Calculated properties

Au$_3$AlRh$_2$S$_6$ (space group No. 12)
functional: r²SCAN
ΔH$_f$: -0.67 eV/atom

Li$_7$TaO$_6$ (space group No. 146), -1.2% uniaxial strain along [0001]
functional: GGA-PBEsol
cell volume per atom: 9.1 A^3/atom

CaIrCoSi$_2$ (space group No. 119)
functional: AM05
cell volume per atom: 15.5 A^3/atom

Al$_3$PAsSb (space group No. 8)
functional: r²SCAN
remark: doubtful
effective mass of electrons: 0.33 m_0

Sn$_9$Si (space group No. 160), +3% biaxial strain in the (0001) plane
functional: r²SCAN
strain component in the direction normal to (0001): -1.377 %

CaIr$_2$Al$_3$ (space group No. 123)
functional: HISS
density of states within about 0.2 eV of the Fermi energy: 0.167 states/eV per atom
G$_{VRH}$: 98.67 GPa
Young's modulus (Voigt–Reuss–Hill average): 237.4 GPa
elastic constant C$_{11}$: 316.6 GPa
elastic constant C$_{12}$: 55.36 GPa
elastic constant C$_{13}$: 68.61 GPa

NaMgCuSe2 (space group P2/c)
functional: GGA-PBEsol
compression modulus: 26 GPa

Ta4Nb4MnFe (space group Cmmm), +2.4% uniaxial strain along [010], other dimensions held
functional: HSE
remark: doubtful
strain energy per atom: 8.333 meV/atom

SrSc2SnO6 (space group R3), at 4 GPa
functional: WC
cell volume per atom: 12.6 A^3/atom

Hg$_2$SnSiBi$_4$ (space group No. 82)
functional: SevenNet-0 (machine-learned potential)
compression modulus: 30 GPa

TiMoSi$_2$ (space group No. 12)
functional: GGA-PBEsol
ΔH$_f$: -0.39 eV/atom

Ca$_4$BiTe$_2$Br (space group No. 139), at 2 GPa
functional: HSE
cell volume per atom: 30.8 A^3/atom

LaIr (space group No. 12)
functional: PET-OMat-S (machine-learned potential)
cell volume per atom: 31.5 A^3/atom

LaThN$_2$I (space group No. 11)
functional: optB88-vdW
remark: doubtful
hole eff. mass (directional harmonic avg.): 1.660 m_0

Y$_6$Pd$_2$LiAg$_3$ (space group No. 107)
functional: GGA-PBEsol
ΔH$_f$: -0.45 eV/atom

NaCdBi (space group No. 216)
functional: MACE-MPA-0 (machine-learned potential)
compression modulus: 26 GPa